Simulation summary

O vacancy decorated with 2 H atoms near the amorphous Al2O3/amorphous InGaZn4O7 interface, at a depth of 6.4 Å in amorphous InGaZn4O7 from interface 1
functional: TASK
remark: one site in one model; shallow levels aren't counted; the passivant doesn't stay bonded at the defect; a nearby site is lower; a lower state of another sort isn't counted; includes a wider rearrangement of the stack
stable charge with the Fermi level at the VBM of amorphous InGaZn4O7: 4 e
stable charge with the Fermi level at the CBM of amorphous InGaZn4O7: 0.00 e

an O vacancy with added H near the interface of amorphous HfO2 on amorphous InGaZn4O7, 0.6 Å into the amorphous InGaZn4O7 from interface 1
functional: TASK
remark: one site in one model; shallow levels aren't counted; the passivant doesn't stay bonded at the defect; a nearby site is lower; a lower state of another sort isn't counted; includes a wider rearrangement of the stack; its depth differs with its charge
stable charge with the Fermi level at the VBM of amorphous InGaZn4O7: 3 e
stable charge with the Fermi level at the CBM of amorphous InGaZn4O7: 1 e